compound, case, functional, remark, energy relative to AbBcBbA BcCaCcB stacking [meV per unit cell], vdW gap d_vdW (atomic plane to atomic plane) [Å], electrostatic potential of the top vacuum region relative to the bottom one [mV]
bilayer of MoSiGeN4 (N-Si-N-Mo-N-Ge-N from the bottom) on MoSi2N4 in AbBcBbA AbBcBbA stacking, "sites labeled bottom to top, uppercase for anions and lowercase for cations, strained to the same lattice parameter", r2SCAN+rVV10, not checked against measurements, 66.75, 3.500, -580.4